Simulation summary

[SOGGA] Nb4Rh4SbAs3 (space group P-43m): E_form = -0.35 eV atom⁻¹
[TM] ZnInAsSe (space group R3m) (remark: doubtful: the cell isn't fully relaxed): E_form = -0.35 eV atom⁻¹
[r2SCAN] orthorhombic PrIrPt (space group Imma): E_form = -1.04 eV atom⁻¹
[AM05] BaRhSnGe2 (space group I4mm): E_form = -0.60 eV atom⁻¹
[MACE-MPA-0 (machine-learned potential)] orthorhombic Al2BiSbO8 (space group Immm): E_form = -2.04 eV atom⁻¹
[PET-OMat-S (machine-learned potential)] tetragonal BaIr2P2 (space group I4/mmm): E_form = -0.86 eV atom⁻¹
[r2SCAN] orthorhombic KIn2 (space group Imma): E_form = -0.27 eV atom⁻¹
[r2SCAN] monoclinic Cu2ZnIn2Se3S2 (space group Cm): E_form = -0.65 eV atom⁻¹
[r2SCAN] monoclinic La6SbAs2Te3 (space group C2/m): E_form = -1.80 eV atom⁻¹
[MACE-MPA-0 (machine-learned potential)] orthorhombic Ca4AlGa3O10 (space group Fmm2): E_form = -2.67 eV atom⁻¹
[HSE06] orthorhombic PdPtTe2 (space group Pmmm) (remark: doubtful: it includes the strain energy of another functional's geometry): E_form = -0.48 eV atom⁻¹
[LDA] Rb3Tl2InO6 (space group C2/m) (remark: doubtful: it includes the strain energy of another functional's geometry): E_form = -1.50 eV atom⁻¹
[SOGGA] monoclinic Sr2PN (space group Cm): E_form = -0.60 eV atom⁻¹
[PBEsol] La3Zn2Ge (space group P4/mmm): E_form = -0.42 eV atom⁻¹
[r2SCAN] Ca2AgCuS4 (space group C2/m): E_form = -1.24 eV atom⁻¹
[r2SCAN] Ga3AlSb3As (space group Cm): E_form = -0.27 eV atom⁻¹
[r2SCAN+rVV10] tetragonal TaW2Ga (space group P4/mmm): E_form = 0.07 eV atom⁻¹
[r2SCAN+rVV10] monoclinic ZrTiS4Br4 (space group C2): E_form = -1.41 eV atom⁻¹
[PBEsol] cubic La4SeO3 (space group Pm-3m): E_form = -2.40 eV atom⁻¹
[HSE06] orthorhombic Ru2AuAl3 (space group Cmmm): E_form = -0.82 eV atom⁻¹
[r2SCAN] rhombohedral La6BiAsO12 (space group R-3): E_form = -3.01 eV atom⁻¹
[r2SCAN] ScTi2B4 (space group Immm): E_form = -0.88 eV atom⁻¹
[r2SCAN] orthorhombic Ca2PdCuN2 (space group Pmmm): E_form = -0.64 eV atom⁻¹
[vdW-DF-cx] cubic RhSn2 (space group Fm-3m): E_form = -0.43 eV atom⁻¹
[HSE06] rhombohedral Sc2SeS (space group R-3m): E_form = -1.92 eV atom⁻¹
[LDA] RhCuAl2 (space group P63mc): E_form = -0.56 eV atom⁻¹
[HSE06] tetragonal Mg2HfZrCu4 (space group P4/mmm) (remark: doubtful: it includes the strain energy of another functional's geometry): E_form = -0.14 eV atom⁻¹
[HSE06] cubic Cs3TeO4H (space group P-43m): E_form = -1.12 eV atom⁻¹
[r2SCAN] tetragonal YAsO2F2 (space group P-4m2): E_form = -2.69 eV atom⁻¹
[PET-OMat-S (machine-learned potential)] fluorite-type LaH2: E_form = -0.66 eV atom⁻¹; vs observed: formation enthalpy -48.3 kcal/mol (298 K)
[WC] cubic LiTl2AlF6 (space group Fm-3m): E_form = -2.69 eV atom⁻¹
[PBEsol] RbAgS (space group P4/nmm): E_form = -0.62 eV atom⁻¹